Simulation summary

hydroxylated wurtzite ZnO(0001), with 5.6 bridging OH per nm², inhibitor layer of butanethiol (bound by BuSH + OH* → C4H9S* + H2O), 1.44 nm² cell / r2SCAN+rVV10 (remark: this method missed its lab check on layers' densities and losses) / stepwise reaction energy per added molecule for a coverage increase from 4.2 to 4.9 molecules/nm²: -1.00 eV / stepwise reaction energy per added molecule for a coverage increase from 4.9 to 5.5 molecules/nm²: -0.83 eV